We ran PET-MAD-S 1.6 (machine-learned potential) on RbLiZrF6 (P312) and found that its min. optical phonon freq. at Γ (imag. as negative) is 68.21 cm-1.

We ran rVV10 on Ge3S4Se2 (No. 156) and found that its formation energy from the elements is -0.2 eV per atom.

We ran r2SCAN on SrInFeF6 (No. 156) and found that its reciprocal of the direction-averaged inverse hole effective mass is 2.027 mₑ and its largest atomic spin magnetic moment is 4.129 Bohr magnetons.

We ran HSE06 on HgGa4Sb4S (No. 160) and found that its electron band mass is 0.04 mₑ.

When Ba2NF (No. 166) (at 6 GPa) is calculated with r2SCAN, the min. optical phonon freq. at Γ (imag. as negative) is 73.22 cm-1.

When Mg2Cd3S5 (No. 44) (-1% biaxial strain in the (100) plane) is calculated with r2SCAN, the static dielectric constant ε0 is 8.

When MgBeSi2As4 (I-4) is calculated with PBEsol, the min. optical phonon freq. at Γ (imag. as negative) is 84.64 cm-1.

When Cd4Hg2S3TeSe2 (No. 8) (-1.2% biaxial strain in the (001) plane) is calculated with r2SCAN, the energy difference ΔE with respect to the unstrained lattice is 2.096 meV atom⁻¹ and the average in-plane stress (σxx + σyy)/2 (tensile > 0) is -1.001 GPa.